tetragonal scheelite bismuth vanadium tetraoxide, Zn-on-Bi substitution, 1 out of 4 by BEEF-vdW -> energy of substitution 2.6 eV
Hf$_{2}$ZnIn intermetallic (space group P4/mmm) by HSE -> DOS within ~0.2 eV of E$_{F}$ 0.695 states/eV per atom
LaPtPdGa2 (space group Cmme), Fe substituting for Pt, 1 in 6 by r²SCAN -> unit-cell parameter a 6.066 Å, unit-cell edge length b 6.492 Å, c-axis lattice parameter 9.905 Å, doped-site bond distance d$_{avg}$, averaged over the 5 nearest neighbours 2.492 Å, ΔV/V (per-atom volumes) -0.376 %
Ag$_{2}$CdGeTe$_{2}$S$_{2}$ (space group C2) by r2SCAN+D3(BJ) -> calculated energy gap 0.8 eV
MgLa$_{12}$In$_{3}$ intermetallic (space group P4/mmm), Hf-on-La substitution (site 2 of 5), 8.33% Hf doping by HSE -> DOS within ~0.4 eV of E$_{F}$ 1.043 states/eV per atom
manganese cobalt germanide MnCo$_{2}$Ge (space group Fm$\bar{3}$m), Al-on-Mn substitution, 1 out of 8 by optB86b-vdW (remark: doubtful: the average over energy may be far from the value at the Fermi level itself, and can even change the other way) -> spin polarization near the Fermi level 53.60 %
HfZr$_{2}$NbZn$_{8}$ intermetallic (space group Cm), neutral Zr vacancy (next to 1 Hf, 12 Zn and 3 Zr), cell size N$_{atoms}$ = 36 by r2SCAN+rVV10 -> DOS within ~0.4 eV of E$_{F}$ 0.754 states/eV per atom
strontium manganese antimonide SrMn$_{2}$Sb$_{2}$ (space group P$\bar{3}$m1), Sn-on-Sb substitution, 1 out of 12 by HSE -> calculated maximum bandgap in the neighbourhood of the Fermi energy 0.336 eV, calculated electronic gap between occupied and empty levels 0.000 eV
Hf5S6Se4 (space group C2/m), sheet, 2 layers by r2SCAN+rVV10 -> electron affinity 5.1 eV
La$_{5}$NS$_{4}$ (space group I4/mmm), (110) slab, thickness t = 5.7 Å by r2SCAN+rVV10 -> DOS within ~0.2 eV of E$_{F}$ 0.431 states/eV per atom
NbRhNi4 (space group F-43m), Ta substituting for Nb, 1 in 4 by LAK (remark: doubtful: it includes the strain energy of another functional's geometry) -> energy of substitution -0.2 eV
zirconium ruthenium germanide Zr$_{2}$RuGe$_{2}$ (space group P4/mbm), neutral Zr vacancy, cell size N$_{atoms}$ = 30 by r²SCAN -> mean outward relaxation of the nearest neighbours around the defect -0.031 Å, displacement d$_{max}$ of the most displaced host atom 0.226 Å
ordered SnSe$_{1.5}$Te$_{0.5}$ (space group Pmn2$_{1}$), 2D sheet, 2 monolayers by r2SCAN+D3(BJ) -> cleaving energy 0.3 J/m²
ordered AlAs$_{0.875}$Sb$_{0.125}$ (space group Cm), neutral Al-on-As antisite defect (site 4 of 7), cell size N$_{atoms}$ = 32 by PBEsol+D3(BJ) (remark: doubtful: the moment doesn't fit the electron count, so bands are partly filled on this k-mesh) -> calculated maximum bandgap in the neighbourhood of the Fermi energy 0.326 eV, calculated electronic gap between occupied and empty levels 0.000 eV
rubidium magnesium iridium chloride RbMgIrCl$_{6}$ (space group P312), (11$\bar{2}$0) slab, thickness t = 12.5 Å by r²SCAN -> electron affinity 5.2 eV
AuIn2Sn2Sb (space group R-3m) by WC -> DOS within ~0.2 eV of E$_{F}$ 0.403 states/eV per atom